{"compound": "the gas-phase oxidative addition Ru(chd)(CO)2 + H2S → RuH(chd)(SH)(CO)2", "system": "chd: 1,3-cyclohexadiene", "method": "r²SCAN-D4//ωB97X-D3(BJ)", "remark": "the same calculation in ωB97M-V missed its lab check on activation energies", "activation enthalpy at 298 K (from separated reactants, singlet path) [kJ/mol]": -35.0}
{"compound": "gas-phase ligand-exchange reaction SnCl₂ + GeH₄ → SnHCl + GeH₃Cl", "method": "PBE0-D3(BJ)//ωB97X-D3(BJ)", "remark": "not checked against measurements; the saddle lies below the separated products", "activation enthalpy at 298 K (from separated reactants, singlet path) [kJ/mol]": 82.4}
{"compound": "gas-phase protolysis Ni(CH2CHCH2)Cp + PH3 → Ni(PH2)Cp + CH3CHCH2", "method": "ωB97M-V//ωB97X-D3(BJ)", "remark": "this method missed its lab check on activation energies", "activation enthalpy at 298 K (from separated reactants, singlet path) [kJ/mol]": 80.1}
{"compound": "the gas-phase ligand exchange WBr5 + SiCl4 → WBr4Cl + SiBrCl3", "method": "PBE0-D3(BJ)//ωB97X-D3(BJ)", "remark": "not checked against measurements; strong spin-orbit coupling is left out", "activation enthalpy at 298 K (from separated reactants, doublet path) [kJ/mol]": 77.2}
{"compound": "protolysis reaction Al(CH₃)₂Cl(g) + CH₃C(O)OH(g) → Al(CH₃C(O)O)(CH₃)Cl(g) + CH₄(g)", "method": "ωB97M-V//ωB97X-D3(BJ)", "remark": "this method missed its lab check on activation energies", "activation enthalpy at 298 K (from separated reactants, singlet path) [kJ/mol]": -83.5}
{"compound": "the gas-phase protolysis Sc(Me-amd)Cp2 + N2H4 → Sc(NH2NH)Cp2 + HMe-amd", "system": "HMe-amd: N,N'-dimethylacetamidine, Me-amd: N,N'-dimethylacetamidinate", "method": "ωB97M-V//ωB97X-D3(BJ)", "remark": "this method missed its lab check on activation energies; the saddle lies below the separated products", "activation enthalpy at 298 K (from separated reactants, singlet path) [kJ/mol]": -10.9}
{"compound": "vapor-phase oxidative addition (OA) step Ir(CH₂CHCH₂)(CO)₂ + SiH₄ → IrH(CH₂CHCH₂)(SiH₃)(CO)₂", "method": "PW6B95-D3(BJ)//ωB97X-D3(BJ)", "remark": "the same calculation in ωB97M-V missed its lab check on activation energies", "activation enthalpy at 298 K (from separated reactants, singlet path) [kJ/mol]": 1.2}
{"compound": "gas-phase oxidative addition WCp2 + PH3 → WH(PH2)Cp2", "method": "PW6B95-D3(BJ)//ωB97X-D3(BJ)", "remark": "the same calculation in ωB97M-V missed its lab check on activation energies; strong spin-orbit coupling is left out", "activation enthalpy at 298 K (from separated reactants, triplet path) [kJ/mol]": 89.1}
{"compound": "gas-phase formation of SiBrI₃ and HBr from SiBr₂I₂ and HI by protonolysis", "method": "PW6B95-D3(BJ)//ωB97X-D3(BJ)", "remark": "the same calculation in ωB97M-V missed its lab check on activation energies", "activation enthalpy at 298 K (from separated reactants, singlet path) [kJ/mol]": 155.8}
{"compound": "gas-phase addition W((CH3)3CN)2(N(CH3)2)2 + SiH2Cl2 → W(SiH2ClNC(CH3)3)((CH3)3CN)(N(CH3)2)2Cl", "method": "PW6B95-D3(BJ)//ωB97X-D3(BJ)", "remark": "not checked against measurements", "activation enthalpy at 298 K (from separated reactants, singlet path) [kJ/mol]": 8.9}
{"compound": "gas-phase addition Mo((CH3)3CN)2(N(CH3)2)2 + HCl → Mo((CH3)3CNH)((CH3)3CN)(N(CH3)2)2Cl", "method": "ωB97M-V//ωB97X-D3(BJ)", "remark": "not checked against measurements", "activation enthalpy at 298 K (from separated reactants, singlet path) [kJ/mol]": -31.8}
{"compound": "Pt(CH₂)(CH₃)(CO)₂ + CH₄ abstraction channel of the gas-phase Pt(CH₃)₂(CO)₂ + CH₃ reaction", "method": "PW6B95-D3(BJ)//ωB97X-D3(BJ)", "remark": "the same calculation in ωB97M-V missed its lab check on activation energies", "activation enthalpy at 298 K (from separated reactants, doublet path) [kJ/mol]": 35.1}
{"compound": "the gas-phase abstraction Ti(CH3)2Cp2 + NH2 → Ti(CH2)(CH3)Cp2 + NH3", "method": "PW6B95-D3(BJ)//ωB97X-D3(BJ)", "remark": "the same calculation in ωB97M-V missed its lab check on activation energies", "activation enthalpy at 298 K (from separated reactants, doublet path) [kJ/mol]": 7.1}
{"compound": "the gas-phase protolysis AlH(CH3)2 + CH3CH(CH3)OH → AlH(CH3CH(CH3)O)(CH3) + CH4", "method": "r²SCAN-D4//ωB97X-D3(BJ)", "remark": "the same calculation in ωB97M-V missed its lab check on activation energies", "activation enthalpy at 298 K (from separated reactants, singlet path) [kJ/mol]": -43.4}
{"compound": "gas-phase abstraction Rh(C2H4)2(acac) + F → Rh(CH3C(O)CHC(CH2)O)(C2H4)2 + HF", "system": "acac: acetylacetonate", "method": "ωB97M-V//ωB97X-D3(BJ)", "remark": "this method missed its lab check on activation energies", "activation enthalpy at 298 K (from separated reactants, doublet path) [kJ/mol]": -124.4}
{"compound": "gas-phase reaction MoCp2 + SiH(OSiH3)3 → MoH(Si(OSiH3)3)Cp2", "system": "second reactant: a molecular model of a hydride; surface modeled: silica", "method": "PBE0-D3(BJ)//ωB97X-D3(BJ)", "remark": "not checked against measurements", "activation enthalpy at 298 K (from separated reactants, triplet path) [kJ/mol]": 9.5}
{"compound": "vapor-phase oxidative addition (OA) step PtCl₂(CO)₂ + SiHCl₃ → PtH(SiCl₃)Cl₂(CO)₂", "method": "PBE0-D3(BJ)//ωB97X-D3(BJ)", "remark": "the same calculation in ωB97M-V missed its lab check on activation energies", "activation enthalpy at 298 K (from separated reactants, singlet path) [kJ/mol]": 107.2}
{"compound": "gas-phase formation of Ti(CH₃O)₂I₂ and HI from Ti(CH₃O)I₃ and CH₃OH by protonolysis", "method": "ωB97M-V//ωB97X-D3(BJ)", "remark": "this method missed its lab check on activation energies", "activation enthalpy at 298 K (from separated reactants, singlet path) [kJ/mol]": 7.5}
{"compound": "the gas-phase protolysis GaH2F + H2 → GaH3 + HF", "method": "r²SCAN-D4//ωB97X-D3(BJ)", "remark": "the same calculation in ωB97M-V missed its lab check on activation energies; the saddle lies below the separated products", "activation enthalpy at 298 K (from separated reactants, singlet path) [kJ/mol]": 87.7}
{"compound": "gas-phase reaction of AlH(CH₃)₂ with (CH₃)₃CNH₂ giving AlH((CH₃)₃CNH)(CH₃) and CH₄", "method": "PW6B95-D3(BJ)//ωB97X-D3(BJ)", "remark": "the same calculation in ωB97M-V missed its lab check on activation energies", "activation enthalpy at 298 K (from separated reactants, singlet path) [kJ/mol]": 10.2}
{"compound": "gas-phase formation of SiH₂(OH)₂ and HI from SiH₂IOH and H₂O by protonolysis", "method": "ωB97M-V//ωB97X-D3(BJ)", "remark": "this method missed its lab check on activation energies", "activation enthalpy at 298 K (from separated reactants, singlet path) [kJ/mol]": 41.4}
{"compound": "the gas-phase protolysis B(CH3)3 + CH3OH → B(CH3)2(OCH3) + CH4", "method": "CCSD(T)//ωB97X-D3(BJ)", "remark": "the same calculation in ωB97M-V missed its lab check on activation energies", "activation enthalpy at 298 K (from separated reactants, singlet path) [kJ/mol]": 78.7}
{"compound": "the gas-phase ligand exchange SiH2I2 + Al(C2H5)3 → SiH2ICH2CH3 + Al(C2H5)2I", "method": "PBE0-D3(BJ)//ωB97X-D3(BJ)", "remark": "not checked against measurements", "activation enthalpy at 298 K (from separated reactants, singlet path) [kJ/mol]": 35.2}
{"compound": "gas-phase ligand-exchange reaction SnHCl₃ + SiH₄ → SnH₂Cl₂ + SiH₃Cl", "method": "ωB97M-V//ωB97X-D3(BJ)", "remark": "not checked against measurements", "activation enthalpy at 298 K (from separated reactants, singlet path) [kJ/mol]": 140.2}
{"compound": "gas-phase reaction CH2CCHNH2 → CHCCHNH + H2", "method": "optB88-vdW//PBE0-D3(BJ)", "remark": "the same calculation in ωB97M-V missed its lab check on main-group barriers", "activation enthalpy at 298 K (one step) [kJ/mol]": 261.5}
{"compound": "gas-phase formation of WCl₃F₃ and HCl from WCl₄F₂ and HF by protonolysis", "method": "PW6B95-D3(BJ)//ωB97X-D3(BJ)", "remark": "the same calculation in ωB97M-V missed its lab check on activation energies", "activation enthalpy at 298 K (from separated reactants, singlet path) [kJ/mol]": 65.5}
{"compound": "gas-phase protolysis MnCp2 + HCOOH → Mn(HCOO)Cp + CpH", "method": "PBE0-D3(BJ)//ωB97X-D3(BJ)", "remark": "the same calculation in ωB97M-V missed its lab check on activation energies; a ground state's spin is unsure", "activation enthalpy at 298 K (from separated reactants, sextet path) [kJ/mol]": -19.6}
{"compound": "gas-phase formation of SiClF₃ and CH₄ from SiClF₂CH₃ and HF by protonolysis", "method": "ωB97M-V//ωB97X-D3(BJ)", "remark": "this method missed its lab check on activation energies", "activation enthalpy at 298 K (from separated reactants, singlet path) [kJ/mol]": 145.8}
{"compound": "gas-phase formation of IrCl(PF₃)₄ and H₂ from IrH(PF₃)₄ and HCl by protonolysis", "method": "PBE0-D3(BJ)//ωB97X-D3(BJ)", "remark": "the same calculation in ωB97M-V missed its lab check on activation energies; a lower saddle may exist", "activation enthalpy at 298 K (from separated reactants, singlet path) [kJ/mol]": 183.2}
{"compound": "gas-phase metathesis of Nb(CH₃)₃Cl₂ with SiH₃N(CH₃)₂ to form Nb(N(CH₃)₂)(CH₃)₂Cl₂ and SiH₃CH₃", "method": "PBE0-D3(BJ)//ωB97X-D3(BJ)", "remark": "not checked against measurements", "activation enthalpy at 298 K (from separated reactants, singlet path) [kJ/mol]": 71.4}
{"compound": "gas-phase formation of Pt(CH₃CH₂O)(CH₃)(CO)₂ and CH₄ from Pt(CH₃)₂(CO)₂ and CH₃CH₂OH by protonolysis", "method": "r²SCAN-D4//ωB97X-D3(BJ)", "remark": "the same calculation in ωB97M-V missed its lab check on activation energies", "activation enthalpy at 298 K (from separated reactants, singlet path) [kJ/mol]": 132.1}
{"compound": "vapor-phase oxidative addition (OA) step RuH₂(PF₃)₃ + SiH₂Cl₂ → RuH₂(SiH₂Cl)Cl(PF₃)₃", "method": "ωB97M-V//ωB97X-D3(BJ)", "remark": "this method missed its lab check on activation energies", "activation enthalpy at 298 K (from separated reactants, singlet path) [kJ/mol]": -29.0}